{"formula": "unsupported (101) nanosheet comprising 3 cationic layers of t-HfO2 (P42/nmc)", "case": "each surface loses 4 O per 45 Å² cell and gains 2 F per O lost, hkl referred to a 3.6 × 3.6 × 5.2 Å cell", "xc": "PBEsol on r2SCAN+rVV10 geometries", "remark": "not checked against measurements; the bare film is only metastable; it may have no barrier to the lower form; only metastable", "formation energy of the F-substituted slab from the clean slab and HF with loss of H2O, per O replaced by 2 F (negative if favourable) [eV]": -1.259}
{"formula": "a bilayer of GaSe-type Ga2SSe (Se-Ga-Ga-S from the bottom) on SnS2 in AbC BccB stacking", "case": "sites lettered from the bottom, anions in capitals, strained to a common lattice", "xc": "rev-vdW-DF2 with spin-orbit coupling", "remark": "not checked against measurements", "E_VBM − E_vac (top-side vacuum, k at 0.25 of Γ→K) [eV]": -6.232, "layer-projected weight of the valence band maximum (VBM) on layer 1 from the bottom [%]": 8, "layer-projected weight of the valence band maximum (VBM) on layer 2 from the bottom [%]": 92, "M-point conduction-band minimum (CBM) measured from the upper-surface vacuum level [eV]": -5.638, "fraction of the CBM state localized on layer 1 from the bottom [%]": 97, "fraction of the CBM state localized on layer 2 from the bottom [%]": 3}
{"formula": "AlAs (F-43m) at a substitutional Si doping level of 3.4×10²⁰ cm⁻³ (As-site dopant fraction x = 1.56%)", "case": "periodic dopants in charge state q = 0, undoped lattice parameters from r2SCAN, w/o SOC", "xc": "TASK on r2SCAN geometries", "remark": "not checked against measurements; its carriers are neither clearly free nor bound", "ΔE_CBM (doped minus undoped, host cores aligned) [eV]": 0.017, "Bloch spectral weight of the CB edge [%]": 100, "projection of the CBM state onto Si [%]": 0.5}
{"formula": "NbP", "sg": "I41md", "case": "structure type NbAs, tensile axis ∥ [001], other σij = 0", "xc": "DFT-r2SCAN", "minimum Nb–P distance at maximum stress among atoms that are neighbors in the unstrained crystal [Å]": 2.58, "largest separation of initially neighbouring niobium and phosphorus atoms at the highest stress reached [Å]": 2.93}
{"formula": "aqueous-phase scission of the hafnium–oxygen bond in Hf(OH)3-OHf(OH)3 (a molecular model for HfO2) by HF", "case": "pathway with the entering group first bound to the metal, at 1 M etchant with 4 more explicit waters", "xc": "ωB97M-V/SMD//B3LYP-D4", "remark": "this method missed its lab check; includes the metal's uptake of water; the metal may hold too few waters; forms with a further bridge, which can be much lower, were left out", "Gibbs energy ΔG of the post-reactive complex relative to the reactants at infinite separation (25 °C) [kJ/mol]": -143.3}
{"formula": "cubic InP", "sg": "F-43m", "case": "Si_In–V_In pair, charge -1, spin 1/2, about C1 symmetry, nucleus: In with 4 P at 2.54 to 2.57 Å, 2.55 Å from the atom with the most spin", "xc": "r2SCAN on HSE06 geometries", "Voronoi spin population of the atom [electrons]": 0.003}
{"formula": "ZrHfO4", "sg": "Pc", "case": "point defect Mn_Hf, polar orthorhombic phase, Hf and Zr in alternate (001) planes, charge -1, spin 2, about C1 symmetry, nucleus: O with 2 Zr at 2.07 to 2.17 Å, 1 Hf at 2.15 Å and 1 Mn at 2.44 Å, 2.44 Å from the atom with the most spin", "xc": "r2SCAN on HSE06 geometries", "e²qQ/h for ¹⁷O [MHz]": -1.63, "Voronoi spin population of the atom [electrons]": 0.041}
{"formula": "CoSi2", "sg": "Fm-3m", "case": "He at a vacancy trap on the Co sublattice, helium with 8 Si and 5 Co in its coordination shell", "xc": "DFT-r2SCAN", "closest He-Si contact [Å]": 2.35, "closest He-Co contact [Å]": 2.64, "He distance to the closest unrelaxed Si site (occupied sites only) [Å]": 2.29, "shortest He–V_Co distance [Å]": 2.6}
{"formula": "amorphous InZnO_x (In/Zn = 1/2)", "case": "O atom (bonded to 2 In and 2 Zn; 3.57 Å from the defect) at interstitial H (charge -1; as H on metal; nearest metals Zn at 1.6 Å, In at 1.8 Å, Zn at 2.4 Å, Zn at 2.9 Å and Zn at 3.1 Å)", "xc": "HSE06 on r2SCAN geometries", "remark": "such values missed their lab check; a learned potential made the glass; usually not the lowest form at this charge", "¹⁷O QCC (C_Q) [MHz]": 1.12}
{"formula": "H atom transfer from adsorbed CH2C(CH2)NH2 to the Al-terminated NiAl(100) surface, leaving CH2C(CH2)NH*", "xc": "rev-vdW-DF2", "remark": "not checked against measurements", "reaction energy E_rxn, non-interacting separate adsorbates [eV]": -1.07}
{"formula": "MgO", "sg": "Fm-3m", "case": "Sc on Mg's site next to a vacancy of O, charge +1, atom: O with 1 Sc at 2.10 Å and 5 Mg at 2.13 to 2.14 Å, 2.1 Å from the defect", "xc": "DFT-r2SCAN", "O Bader charge q (ground state) [e]": -1.61, "defect-induced change in the Bader charge on oxygen [e]": 0.06}
{"formula": "Ti at the Σ5 (310)[001] symmetric tilt grain boundary in fcc Cu", "case": "substituting for Cu, 1.24 solute atoms per nm²", "xc": "r2SCAN + Landauer transport", "remark": "this method missed its lab check on pure metals' clean boundaries; what a magnetic solute adds depends strongly on the functional; the functionals differ on the solute's moment; may not be converged", "specific resistance, ↑ spin channel only [fΩ m²]": 0.676, "spin-down specific resistance [fΩ m²]": 0.523}